* Li₂YBiS₄ in C2/m: SevenNet-l3i5+D3(BJ) (machine-learned potential) shear modulus (Hill average) 26.98 GPa, Young's modulus (Hill average) 68.85 GPa, Poisson's ratio (Hill average) 0.276, longitudinal speed of sound in a polycrystal 4.373 km/s, transverse speed of sound in a polycrystal 2.433 km/s, elastic Debye temperature 297.0 K
* CuInCr₂Se₆ in R3: DFT-PBE magnetic moment 0.43 μB per atom
* Co₂RuSi in Fm3̄m: DFT-PBEsol volume 11.6 Å³ per atom
* TaCo₂Al in P4/mmm: DFT-PBE lowest optical phonon at the zone centre (negative if imaginary) 138.7 cm⁻¹
* Si₂GeSn in Pmm2, (001) biaxial strain, ε = +2%: PET-MAD-S 1.6 (machine-learned potential) volume 24.6 Å³ per atom
* Ni₂STe in R3m, (0001) biaxial strain, ε = -3.6%: DFT (LDA) density of states within about 0.2 eV of the Fermi level 0.542 states/eV per atom, mean Fermi velocity 5.541 10⁵ m/s, energy relative to the unstrained cell 24.90 meV/atom, mean in-plane stress, positive in tension -6.397 GPa
* Sc₂Ga₃Al₃N₈ in Pm: PET-OMAD-S (machine-learned potential) shear modulus (Hill average) 76.20 GPa, Young's modulus (Hill average) 199.4 GPa, Poisson's ratio (Hill average) 0.309, longitudinal speed of sound in a polycrystal 7.946 km/s, transverse speed of sound in a polycrystal 4.180 km/s, elastic Debye temperature 612.8 K
* HfZr3C3N in R3m, +2.4% biaxial strain in the (0001) plane, other dimensions held: PET-OMAD-S (machine-learned potential) energy relative to the unstrained cell 22.74 meV/atom, mean in-plane stress, positive in tension 11.67 GPa
* PbSSe₄ in Pmn2₁, fixed CdSSe₄ cell: PBE0 (remark: doubtful: the step to a band edge, which was taken from another method's bands, may not hold here) theoretical band gap 0.00 eV
* Y3ScCu4 in Im-3m, -3% biaxial strain in the (001) plane: DFT (LDA) (remark: doubtful) energy relative to the unstrained cell 13.60 meV/atom
* Al₂PAs in R3m: DFT-r2SCAN volume 21.7 Å³ per atom
* PbSnSSe in P4/mmm, uniaxial strain ε = +2% along [110]: LAK theoretical smallest direct gap 0.175 eV
* ZrNiSi₄ in R3̄m, fixed TiNiSi₄ cell: DFT-PBEsol mean distance to the nearest neighbour 2.307 Å, mean distance from the Zr site to its 8 nearest neighbours 2.676 Å
* titanium(IV) oxide-II in Pbcn, uniaxial strain ε = +0.5% along [001]: DFT-r2SCAN energy relative to the unstrained cell 0.228 meV/atom, uniaxial stress, positive in tension 1.429 GPa
* Si₂CGe in P3m1: DFT-r2SCAN (remark: without LO-TO splitting) highest zone-center phonon 720 cm⁻¹
* Nb₄SSe₇ in Pm: DFT-PBE (remark: doubtful) density of states within about 0.4 eV of the Fermi level 0.691 states/eV per atom
* GaAlAsSb in Pmm2: PET-OMat-S (machine-learned potential) bulk modulus 53 GPa
* WMo₃Te₈ in Imm2, (010) biaxial strain, ε = -0.5%: rev-vdW-DF2 (remark: doubtful) electron effective mass 0.47 electron masses
* NbNi₂Zn in P4/mmm: PET-OMat-S (machine-learned potential) formation energy -0.22 eV per atom
* B2 FeCo in Pm3̄m: DFT-PBEsol (remark: doubtful) mean Fermi velocity 3.416 10⁵ m/s
* Mg2SnGeO6 in R3: DFT-PBE (remark: doubtful: the result may have an error that comes from the set-up or the analysis) mean distance from the Mg site to its first shell of neighbours 2.104 Å
* B2 cobalt monoaluminide in Pm3̄m, uniaxially strained by +2.25% along [001], zero transverse strain: DFT-PBEsol mean distance to the nearest neighbour 2.463 Å, shortest distance from Al to its first shell of neighbours 2.463 Å, longest distance from Al to its first shell of neighbours 2.463 Å
* Zr₄Al₂SbP in Pm, (001) biaxial strain, ε = +1.5%: DFT-PBEsol volume 19.4 Å³ per atom
* BaHfSb₂S₂ in P4mm: PET-MAD-S 1.6 (machine-learned potential) volume 25.7 Å³ per atom